formula; symmetry; functional; remark; result
Ba2KP5O15; Pc; r²SCAN; -; "RI for light linearly polarised in the direction θ = 55° (from z), φ = 180° (from x) 1.573; RI for light linearly polarised in the direction θ = 35° (from z), φ = 0° (from x) 1.586; refractive index for light polarized along the b axis 1.588"
EuCuAs; P63/mmc; r²SCAN; without LO-TO splitting; highest phonon wavenumber at q = 0 (without LO–TO splitting) 220 cm^-1